Formula & Symmetry & Method & Result \\
\hline
K2AgIn3F12 & R-3m & r²SCAN shifted to the HSE06 gap & refractive index for 589 nm light polarised normal to the c axis 1.44; index of refraction for c-polarized light (589 nm) 1.46 \\
ScRh3C & Pm-3m & DFT-r2SCAN & Vzz(Sc) 0.00 ×10²¹ V/m²; Vzz(Rh) 0.38 ×10²¹ V/m²; EFG asymmetry (Rh) 0.00; Vzz(C) 0.00 ×10²¹ V/m² \\